DFT results

- Sc2In3 (Fdd2): r2SCAN average Sc Bader charge 1.39 e, average In Bader charge -0.93 e
- HfNiIrAl (F4̄3m): r2SCAN distance between the nearest hafnium and iridium atoms 2.68 angstrom, distance between the nearest hafnium and nickel atoms 2.68 angstrom, distance between the nearest nickel and aluminum atoms 2.68 angstrom
- Cu4Au3Zn (Immm): r2SCAN mean Bader atomic volume of copper 11.4 Å^3, mean Bader atomic volume of gold 18.6 Å^3, mean Bader atomic volume of zinc 11.1 Å^3
- Na₂Mn₂TiS₆ (C2/m): r2SCAN spacing between the uppermost valence band and the next one of like spin 0.03 eV
- Fe₂GeO₄ (I4₁/a): HSE06 calculated minimum direct band gap 2.15 eV [experiment: Fe2GeO4 (spinel, Fd-3m): optical gap = 2.3 eV (single crystal, approximate, optical absorption edge)]
- Sr₃PdSi₂ (P2₁/c): r2SCAN V/N 29 Å³/atom
- GdSnGe (Cmcm): r2SCAN Gd 5d orbital occupancy per atom 2.2, occupied Gd 5d band center relative to the Fermi level -2.19 eV, Gd 4f orbital occupancy per atom 7.0, occupied Gd 4f band center relative to the Fermi level -5.28 eV, Sn 5s orbital occupancy per atom 1.4, occupied Sn 5s band center relative to the Fermi level -7.11 eV
- SrPdTe (I4₁md): HSE06 calculated band gap Eg 0.6 eV
- C20H28Br2N8 (P-1): r2SCAN+rVV10 calculated minimum direct band gap 3.11 eV
- Mg₆Pt₅Zn (P2/m): r2SCAN electric field gradient (EFG) Vzz at zinc nuclei -4.55 ×10²¹ V/m², asymmetry parameter of the electric field gradient at Zn 0.83, Zn quadrupolar coupling constant CQ (absolute value) 13.4 MHz, highest Zn NQR frequency 3.65 MHz
- NaCrVSe₄ (Pm): r2SCAN electric field gradient (EFG) Vzz at sodium nuclei -0.68 ×10²¹ V/m², asymmetry parameter of the electric field gradient at Na 0.10, Na quadrupolar coupling constant CQ (absolute value) 1.71 MHz, highest Na NQR frequency 0.856 MHz, electric field gradient (EFG) Vzz at chromium nuclei -0.70 ×10²¹ V/m², asymmetry parameter of the electric field gradient at Cr 0.67
- GdC₆N₉ (Cmcm): r2SCAN spontaneous magnetization 0.36 T
- YFe₂Ge₂ (I4/mmm): r2SCAN Ge 4p orbital occupancy per atom 3.2, occupied Ge 4p band center relative to the Fermi level -3.42 eV
- PdGaSn (F4̄3m): r2SCAN optical dielectric constant (real part, 633 nm) 1.8, imaginary part of the dielectric function at 633 nm 24
- VP₂O₇ (P2₁/c): r2SCAN+U shifted to the HSE06 gap calculated absorption onset relative to the band gap 0.23 eV, direct absorption onset at α = 10 μm⁻¹ 4.04 eV, α_dir(589 nm) 0.00 per μm, η_max of an ideal 0.5 μm thick solar cell (direct transitions only) 5.7 %
- C8H14NO7V (P-1): r2SCAN+rVV10 V quadrupolar coupling constant CQ (absolute value) 6.52 MHz, highest V NQR frequency 1.36 MHz
- KPaV₂O₈ (P3̄m1): r2SCAN energy spacing of the two uppermost valence bands 0.00 eV
- BaLaAu₂Sn₂ (P3̄m1): r2SCAN La quadrupolar coupling constant CQ (absolute value) 26.2 MHz, highest La NQR frequency 5.62 MHz
- C₁₇H₁₆O₅ (P1̄): r2SCAN+rVV10 electron effective mass at 30° from the b axis 28 mₑ, effective mass of electrons at an angle of 12° to [11̄1̄] 39 mₑ
- NdScSb (I4/mmm): r2SCAN+rVV10 Nd 5d orbital occupancy per atom 2.4, occupied Nd 5d band center relative to the Fermi level -1.74 eV, Sc 3d orbital occupancy per atom 1.8, occupied Sc 3d band center relative to the Fermi level -1.40 eV, Sb 5s orbital occupancy per atom 1.5, occupied Sb 5s band center relative to the Fermi level -9.83 eV
- HfV₄Mn₅ (P4/mmm): r2SCAN free-carrier plasma energy without interband screening 3.98 eV, lowest of the three principal unscreened plasma energies 2.22 eV, position of the lowest plasmon resonance 15.56 eV, solar absorptance at zero transmittance 45 %, luminous transmittance of a 10 nm thick film 26 %, hyperbolic bandwidth 0.00 eV
- Tl₃Cr₂UTe₆ (C2/m): r2SCAN+rVV10 total DOS at the Fermi energy calculated with SOC 0.29 per eV per atom
- orthorhombic NH₃BH₃: r2SCAN+rVV10 energy spacing of the two uppermost valence bands 0.22 eV
- Fe₂Ti₃V(PO₄)₆ (P1): r2SCAN+U magnetic moment per atom 0.1 Bohr magnetons per atom
- ZrTiAgAu (P4mm): r2SCAN resistivity–mean free path product along the worst axis 24.9 ×10⁻¹⁶ Ω m²
- YScAu₂Ga₂ (P3̄m1): r2SCAN resistivity–mean free path product along the worst axis 19.1 ×10⁻¹⁶ Ω m²
- YInTeO₆ (P312): r2SCAN electron density-of-states effective mass 0.43 mₑ, Nc at 300 K 7e+18 cm^-3, energy difference between the first and second conduction bands 3.00 eV, effective mass of a hole (m*h) 6.9 mₑ, valence-band density-of-states effective mass 11 mₑ, 300 K effective density of valence-band states NV 8.7e+20 cm^-3
- Cs3K3HgCl8 (R-3m): r2SCAN+rVV10 shifted to the HSE06 gap refractive index in the long-wavelength limit 1.60, ε∞ 2.57, index of refraction at 589 nm 1.63, birefringence in the long-wavelength limit 0.005, birefringence (λ = 589 nm) 0.005, V-number 35
- YZnGa₂ (Cmcm): r2SCAN Y 4d orbital occupancy per atom 2.3, occupied Y 4d band center relative to the Fermi level -2.52 eV, Zn 3d orbital occupancy per atom 9.9, occupied Zn 3d band center relative to the Fermi level -7.80 eV, Ga 4s orbital occupancy per atom 1.2, occupied Ga 4s band center relative to the Fermi level -6.77 eV
- NaSrFeH₆ (F4̄3m): HSE06 size of the largest magnetic moment inside any iron atomic sphere 0.86 μB
- LaMg3Pt2 (Immm): r2SCAN mean Bader atomic volume of lanthanum 22.6 Å^3, mean Bader atomic volume of magnesium 7.9 Å^3, mean Bader atomic volume of platinum 41.7 Å^3
- CoNbTe₂ (P2₁/c): r2SCAN+rVV10 Fermi-level DOS projected onto Co 3d orbitals (per eV per Co atom) 0.67, Fermi-level DOS projected onto Nb 4d orbitals (per eV per Nb atom) 0.80, Fermi-level DOS projected onto Te 5s orbitals (per eV per Te atom) 0.007, Fermi-level DOS projected onto Te 5p orbitals (per eV per Te atom) 0.15